* CoAl (Imma): DFT (r2SCAN) G-modulus 87 GPa, Young's modulus 220 GPa; vs experimental value: CoAl (B2, Pm-3m): Young's modulus = 300 GPa (250 K)
* BaHfSi₃O₉ (P6̄c2): derived from the study of a defect (r2SCAN, against HSE06's band edges), and from the study of self-trapping (r2SCAN, with the carrier's self-interaction removed) hole-to-proton replacement energy -1.22 eV
* AgCuAl2S4 (I-42m): r2SCANh V/N 19.7 Å^3/atom
* Gd₇Cu₁₆WO₃₂ (C2): r2SCAN+U V/N 11.0 Å^3/atom
* CaMgS₂ (Pmmn): DFT (r2SCAN) V/N 20.4 Å^3/atom
* Ti₅Ga₃ (P6₃/mcm): DFT (r2SCAN) G-modulus 86 GPa, Young's modulus 211 GPa
* CdS (P4₂/mnm): r2SCAN+rVV10 ΔEf -0.74 eV/atom; vs experimental value: CdS (P63mc): formation enthalpy = -34.6 kcal/mol, or -0.75 eV/atom (291 K)
* MgBeB₆ (Imma): hybrid DFT (HSE06) theoretical E_gap 0.00 eV
* CePmN₂ (Fd3̄m): DFT (r2SCAN) G-modulus 93 GPa, Young's modulus 226 GPa
* Y2V2O7 (Fd-3m): r2SCAN+U bulk modulus B 211 GPa
* Cd(OH)F (P2₁2₁2₁): DFT (r2SCAN) ΔEf -1.70 eV/atom
* Cu3O2(O2) (P-1): r2SCAN+U+rVV10 V/N 9.9 Å^3/atom
* WRe3ON7H4 (Pm), no spin: r2SCAN+rVV10 density ρ 9.90 g/cm³, cohesive energy 5.35 eV/atom
* NaCuReCl₆ (P2₁): r2SCAN+rVV10 theoretical E_gap 1.26 eV
* ZnSnP₂ (21̄1̄1) surface (P31m): r2SCAN+rVV10 (remark: may be polar) specific surface energy 0.98 J m⁻²
* Rb₄Sr₂ZrNbO₇N (P1): r2SCAN+U ΔSCF, scaled to measurement estimated energy of the first Ce³⁺ 4f–5d absorption band 3.04 eV